DFT results

r²SCAN+rVV10 gives Al2CCl2 (space group R-3m, #166) a theoretical band gap of 2.1 eV.
r2SCAN gives TiMo2As2S2 (space group P63/mmc, #194) a formation energy from the elements of -0.7 eV per atom.
r2SCAN predicts that MgTiN2 (space group R-3m, #166) has a G-modulus of 170 GPa and a Young's modulus E of 405 GPa.
r2SCAN predicts that NiCuZn2 (space group P4/mmm, #123) has a formation energy from the elements of -0.2 eV per atom.
r2SCAN gives AgPdO2 (space group Pmmm) a formation energy from the elements of -0.4 eV per atom.
r2SCAN gives a neutral cadmium monovacancy in Cd2P5 (space group F-43m, #216) (under cadmium-rich conditions) an E_form of 2.3 eV.
the study of adsorption in HSE06+D4 (starting from r²SCAN's structures) predicts that Li8P2Se (013) (space group Immm, #71) has a ΔE_ads(CO) at the HSE06-D4 level of -0.38 eV.
HSE06 gives Sr2MoO5 (space group P1, #1) a theoretical E_g (direct) of 3.62 eV, a density ρ of 4.39 g cm⁻³ and an energy above the lowest-energy combination of other phases of 45 meV per atom.
r2SCAN predicts that Zr2Fe3Ni (space group R-3m, #166) has an incompressibility of 143 GPa.
r²SCAN+D4 predicts that LiGeSeS (space group P-1, #2) has a G-modulus of 12 GPa and a Young's modulus E of 30 GPa.
HSE06 predicts that HfZr2O6 (space group P21/c, #14) has a theoretical band gap of 5.4 eV.
r2SCAN gives LiSrCaAlSbSe2 (space group R-3m, #166) a density ρ of 3.95 g cm⁻³, an energy above the lowest-energy combination of other phases of 33 meV per atom and a cohesion energy of 3.89 eV per atom.